[r²SCAN] Ac2BeO6Sn in #148: calculated band-gap energy = 4.41 eV
[r²SCAN+rVV10] AsSn2 in #164: E_f = 0.01 eV per atom